Simulation summary

Formula	Space group	Functional	Result
TiCuSi	Pnma	r²SCAN	mean Bader charge (Ti) 1.36 e; mean Bader charge (Cu) -0.53 e; mean Bader charge (Si) -0.83 e
YMgCuGa	F-43m	r²SCAN	mean Bader charge (Y) 1.49 e; mean Bader charge (Mg) 1.53 e; mean Bader charge (Cu) -1.32 e; mean Bader charge (Ga) -1.70 e
La4BiSb2Te	P2/m	r2SCAN+rVV10	mean Bader charge (La) 1.57 e; mean Bader charge (Bi) -1.57 e; mean Bader charge (Sb) -1.67 e; mean Bader charge (Te) -1.37 e
Ba2UO2(PO4)2	P-1	r²SCAN	mean Bader charge (Ba) 1.71 e; mean Bader charge (U) 3.07 e; mean Bader charge (P) 3.86 e; mean Bader charge (O) -1.42 e
HgMnTeO6	P312	r2SCAN+U	mean Bader charge (Hg) 1.28 e; mean Bader charge (Mn) 2.02 e; mean Bader charge (Te) 3.40 e; mean Bader charge (O) -1.12 e
NaV2SbO8	C2/m	r²SCAN	mean Bader charge (Na) 0.91 e; mean Bader charge (V) 2.28 e; mean Bader charge (Sb) 3.16 e; mean Bader charge (O) -1.08 e
ZrTi2Fe4As4	Pm	r²SCAN	mean Bader charge (Zr) 1.52 e; mean Bader charge (Ti) 1.36 e; mean Bader charge (Fe) 0.16 e; mean Bader charge (As) -1.22 e
Ba2Cd2Sb3	C2/m	r2SCAN+rVV10	mean Bader charge (Ba) 1.30 e; mean Bader charge (Cd) 0.25 e; mean Bader charge (Sb) -1.04 e
Cs2ZnTiSe4	Fddd	r2SCAN+rVV10	mean Bader charge (Cs) 0.81 e; mean Bader charge (Zn) 0.73 e; mean Bader charge (Ti) 1.65 e; mean Bader charge (Se) -1.00 e
MoNiIr	P21/m	r²SCAN	mean Bader charge (Mo) 0.86 e; mean Bader charge (Ni) -0.09 e; mean Bader charge (Ir) -0.77 e
C14H8AgN5	C2/c	r2SCAN+rVV10	mean Bader charge (Ag) 0.67 e; mean Bader charge (C) 0.37 e; mean Bader charge (N) -1.31 e; mean Bader charge (H) 0.09 e
Rb3AgBe2F8	P-3m1	r²SCAN	mean Bader charge (Rb) 0.91 e; mean Bader charge (Ag) 0.79 e; mean Bader charge (Be) 1.78 e; mean Bader charge (F) -0.89 e
Ti6Pt5Zn	C2/m	r²SCAN	mean Bader charge (Ti) 1.35 e; mean Bader charge (Pt) -1.54 e; mean Bader charge (Zn) -0.39 e
Sr2AgZn3	Cm	r²SCAN	mean Bader charge (Sr) 1.31 e; mean Bader charge (Ag) -0.90 e; mean Bader charge (Zn) -0.57 e
TiRhZn	P-3m1	r²SCAN	mean Bader charge (Ti) 1.46 e; mean Bader charge (Rh) -1.40 e; mean Bader charge (Zn) -0.06 e
Cs4TlCe3Se8	R-3m	r2SCAN+rVV10	mean Bader charge (Cs) 0.77 e; mean Bader charge (Tl) 0.68 e; mean Bader charge (Ce) 1.86 e; mean Bader charge (Se) -1.17 e
MnRh14Cu	P4/mmm	r²SCAN	mean Bader charge (Mn) 0.89 e; mean Bader charge (Rh) -0.08 e; mean Bader charge (Cu) 0.25 e
NiPdO	P4/mmm	r²SCAN	mean Bader charge (Ni) 0.97 e; mean Bader charge (Pd) 0.15 e; mean Bader charge (O) -1.11 e
KAgPuTe3	Cmcm	r2SCAN+rVV10	mean Bader charge (K) 0.81 e; mean Bader charge (Ag) 0.01 e; mean Bader charge (Pu) 1.61 e; mean Bader charge (Te) -0.81 e
Pd3Pt2Ag3	Immm	r²SCAN	mean Bader charge (Pd) -0.05 e; mean Bader charge (Pt) -0.20 e; mean Bader charge (Ag) 0.18 e
NbFeGe	Pnma	r²SCAN	mean Bader charge (Nb) 1.00 e; mean Bader charge (Fe) 0.07 e; mean Bader charge (Ge) -1.07 e
Sc2WC2	C2/c	r²SCAN	mean Bader charge (Sc) 1.58 e; mean Bader charge (W) 0.68 e; mean Bader charge (C) -1.92 e
C11H16N2O4S	P21	r2SCAN+rVV10	mean Bader charge (C) 0.49 e; mean Bader charge (H) 0.13 e; mean Bader charge (O) -1.22 e; mean Bader charge (N) -1.35 e; mean Bader charge (S) 0.00 e
RhInGa2	Cmcm	r²SCAN	mean Bader charge (Rh) -0.98 e; mean Bader charge (In) 0.56 e; mean Bader charge (Ga) 0.21 e
cesium lithium chromate	P21/c	r²SCAN	mean Bader charge (Cs) 0.91 e; mean Bader charge (Li) 0.90 e; mean Bader charge (Cr) 2.19 e; mean Bader charge (O) -1.00 e
Zr3Nb2Ge3	P63/mcm	r²SCAN	mean Bader charge (Zr) 1.23 e; mean Bader charge (Nb) 0.62 e; mean Bader charge (Ge) -1.64 e
Mn2Pt5Ga	Pbam	r²SCAN	mean Bader charge (Mn) 1.09 e; mean Bader charge (Pt) -0.60 e; mean Bader charge (Ga) 0.83 e
Ni5RuRh4	C2/m	r²SCAN	mean Bader charge (Ni) 0.15 e; mean Bader charge (Ru) 0.12 e; mean Bader charge (Rh) -0.22 e
Ca8CuN2	C2/m	r²SCAN	mean Bader charge (Ca) 1.13 e; mean Bader charge (Cu) -2.00 e; mean Bader charge (N) -2.12 e
LiVO2F2	P21/c	r²SCAN	mean Bader charge (Li) 0.92 e; mean Bader charge (V) 2.39 e; mean Bader charge (O) -0.92 e; mean Bader charge (F) -0.74 e
Lu3Pd2Ga9	Immm	r²SCAN	mean Bader charge (Lu) 1.58 e; mean Bader charge (Pd) -0.86 e; mean Bader charge (Ga) -0.34 e
NiRuF5	C2/c	r2SCAN+U	mean Bader charge (Ni) 1.51 e; mean Bader charge (Ru) 1.83 e; mean Bader charge (F) -0.67 e